| Crystal | Space group | System | Theory | Empty surface state depth below E_C [eV] | Directionally averaged tensile surface stress [N/m] |
|---|---|---|---|---|---|
| Hf2CN4 | #164 | (10-10) slab, terminated by a half layer of CN2, with HfN beneath | DFT-r2SCAN | 0.68 | 1.2 |
| NbCuO3F | #2 | (001) slab, O-terminated, with F beneath | DFT-r2SCAN | 0.76 | 1.0 |
| AlNa3S3 | #14 | (10-2) slab, Na-terminated, with Na beneath | DFT-r2SCAN | 0.16 | 0.1 |
| CuNi2(PO4)2 | P21/c | (011) surface, ending in Ni over half a plane of O and O | r2SCAN+U | 0.12 | 0.0 |
| anti-Ruddlesden–Popper Ca4As2O | I4/mmm | (103) surface, ending in half a plane of Ca over As | DFT-r2SCAN | 0.58 | -0.2 |
| monoclinic TaBiBa2O6 | - | (111) slab, O-terminated, with O and O beneath | DFT-r2SCAN | 0.17 | 0.5 |
| trirutile Fe2LiF6 | #102 | (110) slab, terminated by 3 F, with Li2Fe4F6 beneath | r2SCAN+U | 0.17 | 1.1 |
| alpha-P3N5 | #15 | (110) slab, terminated by a half layer of P2N4, with P beneath | DFT-r2SCAN | 1.57 | 1.6 |
| BeZnSe2 | #33 | (100) slab, BeZnSe2-terminated, with BeZnSe2 beneath | DFT-r2SCAN | 0.12 | 0.3 |
| BeSiP2 | #122 | (110) slab, BeSiP2-terminated, with BeSiP2 beneath | DFT-r2SCAN | 0.62 | 0.7 |
| In2Sr3O6 | #139 | (101) slab, InO-terminated, with O beneath | DFT-r2SCAN | 0.14 | 1.0 |
| Li2O | #225 | (331) slab, Li-terminated, with O beneath | DFT-r2SCAN | 1.95 | 0.8 |